Simulation summary

crystal & space group & case & method & remark & result \\
\hline
fcc-Ir(100) + 1 Cl adatom/cell & - & 118 Å² surface cell & PBEsol + SOC + Boltzmann transport & the same calculation in r2SCAN missed its lab check & surface diffuseness 1 − p (0 = fully specular) 0.429; excess resistivity × film thickness per surface, thick-film limit 3.29 μΩ cm nm; diffuse scattering cross section per defect 18.9 Å²; resistivity-thickness product increment from surface defects, per unit areal density (1 nm⁻²), referenced to the clean surface 1.45 μΩ cm nm \\
amorphous-phase MgSiO3 & - & reaction Mg-O + HF → Mg-F + H-O of one molecule with one Mg-O bond, at one 2.35 Å bond picked as typical, with the attacked Mg bonded to 6 O, and the leaving O to 1 Si and 3 Mg at angles of 79°, 113° and 126° to the bond & PBE0-D3(BJ) on r²SCAN+rVV10 geometries & the same calculation in r2SCAN+rVV10 missed its lab check on reaction energies; a learned potential made the glass; other bonds change too; the search is unsure in glasses with a metal; the molecule falls apart with no barrier & reaction energy relative to the gas-phase molecule and the pristine glass (negative = exothermic) -0.52 eV \\
cubic Rh & Fm-3m, #225 & N interstitial defect (N_i) & r²SCAN + defect scattering theory & - & dilute-limit defect resistivity per at.% 2.18 μΩ cm per at.% \\
free-standing rutile (P42/mnm) TiO2(101) slab with 6 cation layers & - & 2×1 cell, with 2 × (O replaced by NH) on each face per 50 Å² cell & LDA on r²SCAN+rVV10 geometries & not checked against measurements & surface energy γ (mean of both faces, relative to the crystal and free NH3 and H2O at 0 K) 1.57 J m⁻²; E_sub per O replaced by NH (referenced to the clean slab, NH3 consumed, H2O formed, negative if favored) 0.327 eV \\